| crystal | space group | method | remark | energy of mixing from La2GaAl5 and La2GaSi5 in the Amm2 structure [meV/atom] |
|---|---|---|---|---|
| La2GaAlSi4 | Amm2, no. 38 | HSE12s | doubtful | -9.420 |